Calculated properties

[the Bethe-Salpeter equation (on r²SCAN's bands, from G0W0's gap)] rhombohedral CH3NH3Na2InSi(BF4)2F6 in R3m, no. 160, gap: G0W0: theoretical photon energy of the first bright exciton (counted from G0W0's gap) = 6.98 eV
[r2SCAN] RaF2 in Fm-3m, (211) surface: surface energy = 0.49 J/m²